DFT results

Calculations on polar orthorhombic (Pca21) ZrO2 with Ge on 6.25% of the cation sites ((001) film at +1% biaxial strain, one quasi-random Zr30Ge2O64 cell, single domain, axis 1 the long one and 3 along the polarization as counted from fluorite) with r2SCAN (remark: not checked against measurements) yield a C11 of 229 GPa, a C22 of 358 GPa, a C33 of 361 GPa, a C23 of 125 GPa, a C13 of 68 GPa and a C12 of 84 GPa.
Calculations on polar orthorhombic (Pca21) ZrO2 with Ca on 3.12% of the cation sites and compensating vacancies on 1.56% of the O sites ((001) film, 0% biaxial strain, Zr31CaO63 SQS cell, single domain, axis 1 = long axis, axis 3 ∥ P (fluorite reference)) with r2SCAN+rVV10 (remark: not checked against measurements) yield a C11 of 362 GPa, a C22 of 373 GPa, a C33 of 369 GPa, a C23 of 124 GPa, a C13 of 113 GPa and a C12 of 145 GPa.